Calculated properties

Ca8Pt16Al11GaSi4 (Imm2) / DFT (LDA) / electronic DOS in a window of about ±0.4 eV centered on the Fermi energy: 0.482 states/eV per atom
PdZrSb2 (P4/nmm), (100) surface plane, 4.2 Å film / DFT-PBEsol / E_surf: 0.9 J m-2